First-principles data

formula  space group  system  functional  ionization energy [eV]
Cu2VO7As(010)  #8  -  r2SCAN+U+rVV10  7.89
Ag8Ta3Nb4SbO24  I4/mmm  (100) surface  r²SCAN  5.80
BaSiN2(010)  #64  -  r²SCAN  1.66
CaBaSi(101)  #62  -  r²SCAN  2.34
InScS3(001)  #141  -  r2SCAN+rVV10  6.09
Zn4HgSe4S(100)  #44  -  r²SCAN  5.96
cadmium ferrite (CdFe2O4)  -  (311) face  r2SCAN+U+rVV10  5.33
calcium metavanadate(20-1)  #12  -  r²SCAN  8.54
HgAgBr3(001)  #12  -  r2SCAN+D4  6.72
Ta4SrO11(11-20)  #182  -  r²SCAN  7.07
Ge3Sb4O12(110)  #220  -  r²SCAN  6.41
SnTiO4(010)  #65  -  r2SCAN+U  7.44
MoLuO4(11-1)  #2  -  r²SCAN  5.42
Ga3N20O56As(100)  #82  -  r2SCAN+rVV10  6.56
InPS4(100)  #82  -  r2SCAN+rVV10  6.61
stannite Cu2ZnGeSe4  I-42m  (001) surface  r²SCAN  4.85